Calculated properties

| crystal | space group | system | functional | volume per atom [Å³/atom] |
|---|---|---|---|---|
| orthorhombic PbHgSe₂ | Pmc2₁ | - | MACE-MPA-0 (machine-learned potential) | 35 |
| tetragonal ScNi₂Si₃ | I4/mmm | under uniaxial strain of +3% in the [100] direction | DFT (r2SCAN) | 14 |
| rhombohedral Ga₅N₂PSb₂ | R3m | - | BEEF-vdW | 21 |
| tetragonal NiPt₃ | P4/nmm | - | DFT-PBEsol | 14 |